Computed values

1. freestanding ZrO2 membrane with (001) faces and 8 cation layers, derived from the polar oIII polymorph (Pca2_1), polar axis along c, uptake of 2 H2O per face per 27 Å² cell, face polarity as cut: r2SCAN+rVV10 (remark: not checked against measurements; the film left that phase as it relaxed, and what it became depends on the search) mean cation Bader charge QB in cation layer 7 from the positively polarised surface 2.67 e, mean cation Bader charge QB in cation layer 8 from the positively polarised surface 2.69 e
2. t-Hf0.5Zr0.5O2 (112) slab in vacuum (P42/nmc, 8 cation layers), cations ordered in alternating Hf and Zr planes, 1 HF added to each face of the 37 Å² surface cell, Miller indices for a 3.6 × 3.6 × 5.2 Å cell: r2SCAN+rVV10 (remark: not checked against measurements; it may have no barrier to the lower form; sensitive to the arrangement of H; only metastable) layer-averaged cation Bader charge (cation layer 7, numbered from the side with the higher vacuum level) 2.65 e, layer-averaged cation Bader charge (cation layer 8, numbered from the side with the higher vacuum level) 2.66 e